K2CdH4 (space group Pnma) / r²SCAN / heat of formation: -0.23 eV/atom
ordered GaSb0.75As0.25 (space group I-42m) / r²SCAN+rVV10 / heat of formation: -0.25 eV/atom
ZnGa2SnN4 (space group Pmn2_1) / r²SCAN / ε∞ (r2SCAN): 6.16
AgInZrF8 (space group P-1) / QSGW with the vertex / Eg (QSGW with vertex corrections): 8.01 eV / lowest direct QP bandgap (QSGW incl. vertex correction): 8.03 eV